formula & space group & system & theory & result \\
\hline
Ag$_{5}$RhCo$_{6}$Al$_{4}$ & Fmm2, No. 42 & - & PBEsol & near-Fermi-level density of states (DOS, window half-width ≈ 0.4 eV) 0.870 states/eV per atom; spin polarization near the Fermi level -57.70 %; largest local magnetic moment (spin contribution) 1.699 μ_B \\
β-Cr$_{2}$N & P$\bar{3}$1m, No. 162 & (10$\bar{1}$0) face, 16.3 Å film & HSE06 & near-Fermi-level density of states (DOS, window half-width ≈ 0.2 eV) 0.482 states/eV per atom \\
β-Li$_{3}$TaO$_{4}$ & - & Ru incorporated on the Ta sublattice, 1 in 4 & vdW-DF2 & net spin magnetization integrated over the cell 3.001 μ_B; largest local magnetic moment (spin contribution) 1.918 μ_B \\
Mg2Zn3Ga4 & Fmmm & Cd substituting for Ga, 1 in 16 & r2SCAN & length of lattice vector a 5.169 angstrom; cell parameter along the b axis 8.565 angstrom; cell parameter along the c axis 14.07 angstrom; average distance from the dopant site to its 13 nearest neighbors 3.034 angstrom; change in average atomic volume 0.730 % \\
MgZn3Se3Te & P3m1 & (11-20) surface, 10.3 Å film & HISS & IP 6.19 eV \\
PbSnSe$_{2}$ & P4/nmm, No. 129 & - & PBEsol & length of lattice vector a 4.250 angstrom; cell parameter along the c axis 12.07 angstrom; crystal density 7.366 g/cm^3; mean nearest-neighbour (NN) spacing 2.976 angstrom; min. internuclear distance 2.956 angstrom \\
KFeAgF6 & C2 & - & LDA & largest local magnetic moment (spin contribution) 4.151 μ_B \\
CdGeN2 & Pna21 & (010) surface, 10.3 Å film & HSEsol+SOC & calculated band-gap energy 2.11 eV \\
Sc3HfO6 & P21/m & - & PBEsol & Debye temperature derived from elastic moduli 580.4 K \\
CsCl-type RuAl & - & Pt incorporated on the Al sublattice, 1 in 16 & PBEsol & energy of substitution 1.82 eV \\
Ca$_{5}$Ag$_{2}$Al & Fmmm, No. 69 & - & r2SCAN+SOC & near-Fermi-level density of states (DOS, window half-width ≈ 0.4 eV) 0.628 states/eV per atom \\
Mg$_{5}$Rh$_{4}$Pd & P4/mmm, No. 123 & (110) face, 8.8 Å film & MS1 & work function Φ 4.27 eV \\